First-principles data

According to DFT (r2SCAN), CaAg4P2 [Cmmm] (+1.6% isotropic strain within the (001) plane) has an average volume per atom of 18.6 Å³ per atom.
According to DFT (r2SCAN), NbZrCN [Pmm2] has a bulk resistivity at room temperature of 31.2 micro-ohm cm.
At the M11 level, AlBP2 [Pmn2_1] (+0.8% uniaxial strain parallel to [001]) shows a calculated lowest direct bandgap of 5.617 eV.
According to r2SCAN+rVV10, Ta2Nb2Ru [I4/mmm] has an electronic density of states near the Fermi level (within about 0.4 eV) of 0.587 states/eV per atom.
At the DFT-PBEsol level, ZnZrNi2 [P4/mmm] shows a softest optical mode frequency at q = 0 (negative if unstable) of 132.0 1/cm.
According to DFT-PBEsol, CoGe2 [Pnnm] (on the lattice of IrGe2) (remark: doubtful) has a spin polarization near E_F of -21.00 %.
At the PET-OMat-S (machine-learned potential) level, TiRu2RhAl2 [Cmmm] shows a softest optical mode frequency at q = 0 (negative if unstable) of 133.6 1/cm.
At the vdW-DF level, La3AgN3 [P4/mmm] shows a ΔE_f of -1.28 eV per atom.